Calculated properties

Ag9ZnIn2 (P4/mmm) by DFT-r2SCAN -> average net Bader charge per Ag atom -0.13 e, average net Bader charge per Zn atom 0.32 e, average net Bader charge per In atom 0.44 e
Mg8RhBi2 (C2/m) by DFT-r2SCAN -> electric field gradient V_zz at Rh -4.37 ×10²¹ V/m², electric field gradient asymmetry η at the rhodium nucleus 0.25, electric field gradient V_zz at Bi 31.2 ×10²¹ V/m², electric field gradient asymmetry η at the bismuth nucleus 0.16, magnitude of C_Q(Bi) 318 MHz, highest Bi NQR frequency 52.9 MHz
C3H4N3ORbS3 (P-1) by r²SCAN+rVV10 -> effective mass of holes at 2° to the a-axis 3.2 m₀, effective hole mass along a direction tilted 7° from the c axis 5.5 m₀
Ba3Co4Ge4 (I-43m) by DFT-r2SCAN -> ε_1 at 633 nm -0.08, imaginary permittivity ε″ at 633 nm 17